First-principles data

PBEsol run on In3AlAs2Sb2 (P3m1) finished: formation energy = -0.12 eV per atom